Simulation summary

magnesium thiochromite (Fd-3m) | DFT (r2SCAN) | gain of a spin spiral over the lowest collinear order: 0.0 meV per magnetic atom | twist of the spin spiral: 0 ° per nm | angle from collinear of the spiral's nearest spins that turn: 0.00 ° | share of a twist's cost that competing couplings take away: 60 %
manganese orthotitanate (P4322) | r2SCAN+U | gain of a spin spiral over the lowest collinear order: 0.0 meV per magnetic atom | twist of the spin spiral: 0 ° per nm | angle from collinear of the spiral's nearest spins that turn: 0.00 ° | share of a twist's cost that competing couplings take away: 50 %
double perovskite In2MnNiO6 | r2SCAN+U | gain of a spin spiral over the lowest collinear order: 0.0 meV per magnetic atom | twist of the spin spiral: 0 ° per nm | angle from collinear of the spiral's nearest spins that turn: 0.00 ° | share of a twist's cost that competing couplings take away: 35 %
TiNiSi-type GeMnNi | DFT (r2SCAN) | gain of a spin spiral over the lowest collinear order: 0.0 meV per magnetic atom | twist of the spin spiral: 0 ° per nm | angle from collinear of the spiral's nearest spins that turn: 0.00 ° | share of a twist's cost that competing couplings take away: 100 %